Simulation summary

Within DFT (LDA), Y6BiO12 (space group R-3) (-0.8% strain applied along the [0001] axis) is found to have an electronic density of states near the Fermi level (within about 0.4 eV) of 0.576 states/eV per atom.